| Compound | Symmetry | Functional | Remark | Result |
|---|---|---|---|---|
| Ba3SrGa4Si4 | #187 | PET-MAD-S 1.6 (machine-learned potential) | without LO-TO splitting | highest-frequency Γ mode without LO–TO splitting 355 cm-1 |
| Ba2Bi2O2Te3 | #12 | PBEsol | without LO-TO splitting | highest-frequency Γ mode without LO–TO splitting 481 cm-1 |
| NbPtGa | #216 | r2SCAN | - | modulus of rigidity (Hill average) 73.90 GPa; isotropic Young's modulus in the Voigt–Reuss–Hill (VRH) scheme 195.3 GPa; elastic stiffness c11 250.2 GPa; elastic stiffness c12 148.0 GPa; elastic stiffness c44 94.60 GPa |
| La2BiO2 | I4/mmm | PBEsol | - | average volume per atom 22.9 Å³ per atom |